{"compound": "CoMg₂PtSb₂", "space_group": "P4̄m2", "method": "DFT-HSE06", "remark": "doubtful", "formation energy referenced to the F4̄3m phases of MgCoSb and MgPtSb [meV per atom]": -9.630}